* Fe2BaS3 [Cmcm, No. 63], (110) slab, 20.3 Å thick film: PBE (remark: doubtful) mean distance to the nearest neighbour 2.343 Å, distance between the film's outermost nuclei 19.08 Å, shortest distance between two atoms 2.154 Å
* CoTa2 [I4/mcm, No. 140], (101) slab, 3.8 Å thick film: PBEsol mean distance to the nearest neighbour 2.357 Å, distance between the film's outermost nuclei 2.055 Å, shortest distance between two atoms 2.316 Å
* omega-zirconium, (0001) slab, 5.2 Å thick film: PBE mean distance to the nearest neighbour 2.893 Å, distance between the film's outermost nuclei 2.808 Å, shortest distance between two atoms 2.808 Å
* TiTaC2 [R-3m], (11-20) surface, 4.6 Å film: PBEsol mean distance to the nearest neighbour 2.128 Å, distance between the film's outermost nuclei 3.116 Å, shortest distance between two atoms 2.074 Å
* BiNa2SbO4 [C2, No. 5], (100) slab, 11.8 Å thick film: PBE mean distance to the nearest neighbour 2.124 Å, distance between the film's outermost nuclei 10.84 Å, shortest distance between two atoms 1.985 Å
* Pt2GeSi, (100) thin film, ≈7-Å-thick layer with the outermost Ge substituted by Ta, indices in the ordered crystal's lattice basis: PBEsol mean distance to the nearest neighbour 2.445 Å, height between the outermost atoms 5.607 Å, distance from a replaced site to the nearest atom of the rest of the film 2.549 Å
* SnSi2CGe2 [Imm2], (100) surface, 3.6 Å film: PBEsol mean distance to the nearest neighbour 2.135 Å, distance between the film's outermost nuclei 4.596 Å, shortest distance between two atoms 1.784 Å
* zinc-blende CdS [F-43m], (110) surface, 16.5 Å film: PBE mean distance to the nearest neighbour 2.534 Å, distance between the film's outermost nuclei 14.99 Å, shortest distance between two atoms 2.486 Å
* CoFe4 [C2/m, No. 12], (100) slab, 10.4 Å thick film: PBEsol (remark: doubtful) mean distance to the nearest neighbour 2.342 Å, distance between the film's outermost nuclei 9.473 Å, shortest distance between two atoms 2.297 Å
* IrCuGe2 [Pnnm], (010) surface, 6.6 Å film: PBEsol mean distance to the nearest neighbour 2.419 Å, distance between the film's outermost nuclei 4.968 Å, shortest distance between two atoms 2.405 Å
* Ti2VC2N [I4mm], (110) surface, 4.2 Å film: PBEsol mean distance to the nearest neighbour 2.022 Å, distance between the film's outermost nuclei 2.219 Å, shortest distance between two atoms 1.973 Å
* C49 zirconium disilicide, (110) slab, 7.1 Å thick film: PBEsol mean distance to the nearest neighbour 2.512 Å, distance between the film's outermost nuclei 6.027 Å, shortest distance between two atoms 2.386 Å
* GaAl4As5 [Imm2], (100) surface, 6.1 Å film: PBE mean distance to the nearest neighbour 2.467 Å, distance between the film's outermost nuclei 4.552 Å, shortest distance between two atoms 2.450 Å
* TaTiGe2Si2 [C2, No. 5], (100) slab, 8.6 Å thick film: PBE mean distance to the nearest neighbour 2.606 Å, distance between the film's outermost nuclei 7.050 Å, shortest distance between two atoms 2.566 Å
* titanium(III) oxyfluoride [R-3m, No. 166], (0001) slab, 5.8 Å thick film: PBEsol mean distance to the nearest neighbour 2.083 Å, distance between the film's outermost nuclei 4.551 Å, shortest distance between two atoms 1.998 Å
* hafnium zirconate [P21/c, No. 14], (001) slab, 8.0 Å thick film: LDA mean distance to the nearest neighbour 1.999 Å, distance between the film's outermost nuclei 6.777 Å, shortest distance between two atoms 1.952 Å